PtAu4 [Immm] by SevenNet-l3i5 (machine-learned potential) → formation energy 0.03 eV/atom
TaMoRuIr5 [Pmm2] by DFT (LDA) (remark: doubtful: it includes the strain energy of another functional's geometry) → formation energy -0.45 eV/atom
NbRu2RhAl2 [P4mm] by DFT-PBEsol → formation energy -0.65 eV/atom
rock-salt ZnS [Fm-3m] by DFT-HSE06 → formation energy -0.62 eV/atom [expt.: ZnS (sphalerite, F-43m): formation enthalpy = -202.9 kJ/mol (298 K)]
GaAlBP3 [Cm] by DFT-HSE06 → formation energy -0.42 eV/atom
WRu [Imma] by DFT-PBEsol → formation energy 0.26 eV/atom
Fr3RbBrCl3 [Amm2] by DFT-r2SCAN → formation energy -2.13 eV/atom
ZrAgZn2 [Fm-3m] by WC → formation energy -0.21 eV/atom